Calculated properties

Calculations on a Pt atom occupying an Au lattice site (site 1 of 2) in Au₃Pd₁₂Sb [P4/mmm, tetragonal] (1/6 substitution) with vdW-DF2 (remark: doubtful: it includes the strain energy of another functional's geometry) yield a substitution energy E_sub of 0.24 eV. Calculations on a Se atom occupying an As lattice site (site 2 of 2) in ordered InP₀.₅As₀.₂₅Sb₀.₂₅ [Cm, monoclinic] (1/4 substitution) with PBEsol (remark: doubtful) yield a substitution energy E_sub of -0.15 eV. Calculations on an In atom occupying an Ir lattice site (site 1 of 2) in Al₂Ir₂FeMnHf₂ [P-4m2, tetragonal] (1/8 substitution) with PBEsol yield a substitution energy E_sub of 3.32 eV. With HSE06, we obtain for a Sb atom occupying a Si lattice site in NiSi [Pmmn, orthorhombic] (1/16 substitution) a substitution energy E_sub of 2.17 eV. Calculations on an As atom occupying a Te lattice site (site 4 of 4) in ordered CdS₀.₂Te₀.₈ [Cm, monoclinic] (1/12 substitution) with r²SCAN yield a substitution energy E_sub of 1.63 eV. Calculations on a N atom occupying an O lattice site (site 3 of 3) in Ru₂O₅ [C2/c, monoclinic] (1/20 substitution) with LDA (remark: doubtful: it includes the strain energy of another functional's geometry) yield a substitution energy E_sub of 2.68 eV. Calculations on Zn substituting for Cd (next to 3 S and 1 Se) in Cd6S4SeTe [P1] (1 in 24) with PBEsol yield a substitution energy E_sub of -0.06 eV. With LDA, we obtain for a Re atom occupying a vanadium lattice site in Cr3Si-type V₃Ge (1/24 substitution) (remark: doubtful: it includes the strain energy of another functional's geometry) a substitution energy E_sub of -0.30 eV. With r²SCAN, we obtain for a Ti atom occupying a Zr lattice site (site 2 of 2) in Zr₃CaN₄ [P6₃/mmc, hexagonal] (1/18 substitution) a substitution energy E_sub of 0.58 eV. With r²SCAN, we obtain for an Ag atom occupying a Pt lattice site in NiPt₂Fe₂Mn [P2/m, monoclinic] (1/16 substitution) a substitution energy E_sub of 1.64 eV. With HSE06, we obtain for a Sn atom occupying a Ga lattice site in GaIn₂P₂As [I-4m2, tetragonal] (1/5 substitution) a substitution energy E_sub of 1.64 eV. Calculations on a Te atom occupying a Sb lattice site (site 1 of 2) in ordered AlAs₀.₆Sb₀.₄ [Cm, monoclinic] (1/6 substitution) with HSE06 (remark: doubtful: it includes the strain energy of another functional's geometry) yield a substitution energy E_sub of 0.66 eV. Calculations on a Ba atom occupying a Rb lattice site (site 1 of 2) in hexagonal Rb₂GeF₆ [P6₃mc, hexagonal] (1/8 substitution) with HSE06 yield a substitution energy E_sub of -0.25 eV. With vdW-DF3-opt2, we obtain for Zr substituting for Hf in HfNb2C2 [C2/m] (1 in 7) (remark: doubtful: it includes the strain energy of another functional's geometry) a substitution energy E_sub of 0.03 eV. Calculations on a Te atom occupying a Cl lattice site in MgK₂Cl₂I₂ [I4/mmm, tetragonal] (1/10 substitution) with optB86b-vdW (remark: doubtful: it includes the strain energy of another functional's geometry) yield a substitution energy E_sub of 3.73 eV. Calculations on Ge substituting for Sn in SrSnO3 [Imma] (1 in 6) with SG4 yield a substitution energy E_sub of 0.22 eV. Calculations on a W atom occupying a Nb lattice site in Mo₄Nb₃ [R-3, rhombohedral] (1/12 substitution) with r²SCAN yield a substitution energy E_sub of 0.11 eV. With PET-OMat-S+D3(BJ) (machine-learned potential), we obtain for a Ge atom occupying a Si lattice site in Li₂SiO₃ [Cmc2₁, orthorhombic] (1/6 substitution) a substitution energy E_sub of 3.51 eV. Calculations on a Ti atom occupying a Sc lattice site in Al₈CoSc₂ [P4/mmm, tetragonal] (1/8 substitution) with PBEsol yield a substitution energy E_sub of 0.41 eV. Calculations on B substituting for Si (site 1 of 2) in Ta2MoSi2C5 [P3m1] (1 in 8) with PBEsol yield a substitution energy E_sub of 1.91 eV. With r²SCAN, we obtain for a Mo atom occupying a Fe lattice site in FeSc₃C₃ [Cmcm, orthorhombic] (1/4 substitution) a substitution energy E_sub of -0.43 eV. Calculations on a Sb atom occupying a Hf lattice site in Ni₂HfSi₂ [I4/mmm, tetragonal] (1/5 substitution) with r2SCAN+rVV10+SOC (remark: doubtful: it includes the strain energy of another functional's geometry) yield a substitution energy E_sub of 4.80 eV. With HSE06, we obtain for a Mn atom occupying a Ge lattice site in stannite-type ZnCu₂GeTe₄ (1/4 substitution) a substitution energy E_sub of -0.01 eV. With SevenNet-l3i5 (machine-learned potential), we obtain for a H atom occupying an O lattice site in rock-salt BaO [Fm-3m, cubic] (1/16 substitution) a substitution energy E_sub of 3.58 eV.